Simulation summary

[transition-state theory on optB88-vdW//r²SCAN+rVV10 (no better than guessing on published processes)] (2×1)-reconstructed Si(100) with each dimer atom capped by a single H compared with amorphous SiO2 bearing 4.1 OH/nm², initial uptake of HfCl4 with no inhibitor, partial pressure of the precursor: 10 Pa (remark: r2SCAN+rVV10 missed its lab check on sticking probabilities; first steps on ideal surfaces, not a film's selectivity; one patch of a glass that a learned potential made; the limits are for a further step that takes 1 s or no time; the slab has a lower form; this approach missed its lab check on selectivity): lower bound on log10 of the uptake rate on hydrogen-terminated silicon relative to SiO2 at 150 °C = -18.9, lower bound on log10 of the uptake rate on hydrogen-terminated silicon relative to SiO2 at 250 °C = -16.1, lower bound on log10 of the uptake rate on hydrogen-terminated silicon relative to SiO2 at 350 °C = -14.2, upper limit on the base-10 logarithm of the ratio of precursor uptake rates on hydrogen-passivated silicon versus SiO2 at 150 °C = -12.3, upper limit on the base-10 logarithm of the ratio of precursor uptake rates on hydrogen-passivated silicon versus SiO2 at 250 °C = -10.8, upper limit on the base-10 logarithm of the ratio of precursor uptake rates on hydrogen-passivated silicon versus SiO2 at 350 °C = -9.7